[hybrid DFT (HSE06)] ZnO, F-for-O substitution neighboring an Ag-for-Zn substitution, charge +1, spin 1/2, about Cs symmetry, nucleus: Ag with 3 O at 2.05 to 2.14 Å, part of the defect and with the most spin (remark: transition-metal guests' couplings missed their lab check; the orbital term is left out, and may be large): principal ¹⁰⁷Ag hyperfine value (smallest in size) = 47.9 MHz, principal ¹⁰⁷Ag hyperfine value (middle in size) = 56.9 MHz, principal ¹⁰⁷Ag hyperfine value (largest in size) = 136 MHz, core-polarization part of the isotropic ¹⁰⁷Ag hyperfine coupling = 16.0 MHz